Task: estimate the rVV10 result for MoSTe (Cm, no. 8) (-3% strain applied along the [010] axis).
Answer: calculated smallest valence-to-conduction band gap at the same k-point 1.101 eV

Q: What does DSH+SOC give for SnAlO3 (P-31m, no. 162)?
A: The calculated smallest valence-to-conduction band gap at the same k-point is 4.743 eV.

Q: What does GW (G0W0@HSE06) give for ordered Na0.5Li1.5BF5 (C2/m, no. 12) (+0.5% (001) biaxial strain)?
A: The calculated smallest valence-to-conduction band gap at the same k-point is 12.62 eV.

Task: estimate the DFT-PBEsol result for chalcopyrite ZnGeP2 (I-42d) (-1% biaxial strain in the (001) plane).
Answer: calculated smallest valence-to-conduction band gap at the same k-point 1.341 eV
Experimentally, unstrained ZnGeP2 (chalcopyrite, I-42d) has a smallest direct gap of 2.37 eV (298 K).

Task: estimate the rev-vdW-DF2 result for AlB2N3 (Cm, no. 8) (+2% (001) biaxial strain, out-of-plane dimension fixed).
Answer: calculated smallest valence-to-conduction band gap at the same k-point 3.223 eV

Task: estimate the HISS result for TaLiO2 (P63/mmc, no. 194).
Answer: calculated smallest valence-to-conduction band gap at the same k-point 3.006 eV

Q: What does DFT-HSE06 give for half-Heusler IrTaGe?
A: The calculated smallest valence-to-conduction band gap at the same k-point is 2.504 eV, the m_h* (harmonic average over directions) is 0.610 m₀, the Voigt–Reuss–Hill shear modulus is 92.98 GPa, the Hill-averaged Young's modulus is 244.6 GPa, the elastic stiffness c11 is 312.1 GPa and the elastic stiffness c12 is 174.8 GPa.

Q: What does SCAN0 give for scheelite-type WSrO4 (+1.6% strain applied along the [110] axis)?
A: The calculated smallest valence-to-conduction band gap at the same k-point is 7.070 eV.

Task: estimate the DFT-HSE06 result for ordered Si0.5Ge0.375Sn0.125 (P3m1, no. 156).
Answer: calculated smallest valence-to-conduction band gap at the same k-point 0.437 eV

Q: What does DSH give for LaInOSe2 (Aem2)?
A: The calculated smallest valence-to-conduction band gap at the same k-point is 2.164 eV.

Task: estimate the LC-ωPBE result for HfPtTi2S8 (P3m1).
Answer: calculated smallest valence-to-conduction band gap at the same k-point 5.515 eV

Task: estimate the DD-RSH-CAM+SOC result for Ba2CN2Br2 (C2/m) (-1% biaxial strain in the (001) plane).
Answer: calculated smallest valence-to-conduction band gap at the same k-point 6.657 eV